[DFT-r2SCAN] In2Mo6Ta6Mg4C9 (C2/m): rigidity modulus = 75 GPa, Young's modulus of elasticity = 195 GPa
[DFT-PBEsol] Ti2MgN3 (P-3m1): rigidity modulus = 180 GPa, Young's modulus of elasticity = 432 GPa
[DFT-r2SCAN] VLiO3 (C2/c): rigidity modulus = 15 GPa, Young's modulus of elasticity = 37 GPa
[DFT-r2SCAN] Mg2B2O5 (P2_1/c): rigidity modulus = 67 GPa, Young's modulus of elasticity = 172 GPa [observed: Mg2B2O5 (phase not stated): Young's modulus 264.6 GPa (single crystal, whisker, along its axis)]
[DFT-r2SCAN] CsTa26Nb4S4 (I4/mmm): rigidity modulus = 42 GPa, Young's modulus of elasticity = 112 GPa
[DFT-r2SCAN] V14N15 (P-6m2): rigidity modulus = 244 GPa, Young's modulus of elasticity = 589 GPa
[DFT-r2SCAN] Cr2Ti3Si3 (Cmcm): rigidity modulus = 75 GPa, Young's modulus of elasticity = 189 GPa
[DFT-r2SCAN] GaHfCo2 (Fm-3m): rigidity modulus = 96 GPa, Young's modulus of elasticity = 241 GPa
[r2SCAN+rVV10] Y10O21 (C2/m): rigidity modulus = 55 GPa, Young's modulus of elasticity = 148 GPa
[r2SCAN+rVV10] patronite VS4 (C2/c): rigidity modulus = 11 GPa, Young's modulus of elasticity = 29 GPa
[DFT-r2SCAN] Rh2ZrY (Amm2): rigidity modulus = 31 GPa, Young's modulus of elasticity = 86 GPa
[DFT-r2SCAN] GaNi6Fe5 (P-3m1): rigidity modulus = 46 GPa, Young's modulus of elasticity = 128 GPa
[DFT-r2SCAN] Li4Ca3Ge2N6 (C2/m): rigidity modulus = 81 GPa, Young's modulus of elasticity = 192 GPa
[r2SCAN+rVV10] RaTiO3 (Pm-3m): rigidity modulus = 117 GPa, Young's modulus of elasticity = 288 GPa
[r2SCAN+rVV10] Lu2BiO2 (P-3m1): rigidity modulus = 33 GPa, Young's modulus of elasticity = 90 GPa
[DFT-r2SCAN] Ca2ScRu2 (I4/mmm): rigidity modulus = 18 GPa, Young's modulus of elasticity = 47 GPa
[DFT-r2SCAN] MgWN2 (P-6m2): rigidity modulus = 168 GPa, Young's modulus of elasticity = 419 GPa
[DFT (LDA)] Al2ReWGe2 (P4mm): rigidity modulus = 149 GPa, Young's modulus of elasticity = 359 GPa
[r2SCAN+U] CuCaF4 (I4/mcm): rigidity modulus = 38 GPa, Young's modulus of elasticity = 100 GPa
[DFT-r2SCAN] H-LaBO3: rigidity modulus = 45 GPa, Young's modulus of elasticity = 119 GPa
[r2SCAN+rVV10] HgDy6Si2 (Immm): rigidity modulus = 40 GPa, Young's modulus of elasticity = 100 GPa
[DFT-r2SCAN] LaBaSiO3N (Pnma): rigidity modulus = 32.9 GPa, Young's modulus of elasticity = 88.9 GPa
[r2SCAN+U] Cu2O3 (R-3c): rigidity modulus = 97 GPa, Young's modulus of elasticity = 251 GPa
[r2SCAN+rVV10] Ca5Te3 (P4/nmm): rigidity modulus = 20 GPa, Young's modulus of elasticity = 49 GPa
[DFT-r2SCAN] antiperovskite AlCo3C: rigidity modulus = 122 GPa, Young's modulus of elasticity = 311 GPa
[DFT-r2SCAN] Ir3TbB2 (P6/mmm): rigidity modulus = 135 GPa, Young's modulus of elasticity = 346 GPa
[DFT-r2SCAN] V2ZrO4 (P3_121): rigidity modulus = 83 GPa, Young's modulus of elasticity = 216 GPa
[DFT-r2SCAN] akimotoite (MgSiO3) (R-3): rigidity modulus = 134 GPa, Young's modulus of elasticity = 333 GPa [observed: shear modulus 132 GPa (ilmenite, 298 K, Voigt-Reuss-Hill average); MgSiO3 (phase not stated): Young's modulus 90 GPa (ceramic)]
[r2SCAN+rVV10] ZnAgTlSiS4 (I-4): rigidity modulus = 14 GPa, Young's modulus of elasticity = 38 GPa
[r2SCAN+rVV10] Rh2As (Fm-3m): rigidity modulus = 83 GPa, Young's modulus of elasticity = 220 GPa
[r2SCAN+rVV10] EuSb11As12Te35I (Cm): rigidity modulus = 15 GPa, Young's modulus of elasticity = 38 GPa
[DFT-r2SCAN] Zn8Pd24RhLu6Ba6 (Pm-3m): rigidity modulus = 35 GPa, Young's modulus of elasticity = 91 GPa